formula & symmetry & functional & result & experiment \\
\hline
In$_{2}$PAs & P3m1 & PET-OMat-S (machine-learned potential) & K$_{0}$ 52 GPa & - \\
BaTaO$_{3}$ & Pm$\bar{3}$m & DFT-PBE & K$_{0}$ 180 GPa & - \\
zinc-blende AlN & - & DFT (r2SCAN) & Poisson's ratio (Hill) 0.243; calculated Vickers hardness (empirical relation) 19.82 GPa; longitudinal acoustic velocity (polycrystalline average) 10.90 km s⁻¹; transverse wave speed c$_{T}$ in a polycrystalline solid 6.357 km s⁻¹; Debye temperature from elastic constants 959.4 K & AlN (P63mc): Poisson's ratio = 0.24 (ceramic, substrate material), transverse speed of sound = 6280 m/s (ceramic), Debye temperature = 1150 K (298 K); AlN (hexagonal, P63mc): Vickers hardness = 1200 kgf/mm²; AlN (wurtzite, P63mc): longitudinal speed of sound = 10127 m/s \\
BiTaTe$_{4}$ & P$\bar{6}$m2 & optB88-vdW & calculated E$_{gap}$ 0.00 eV & - \\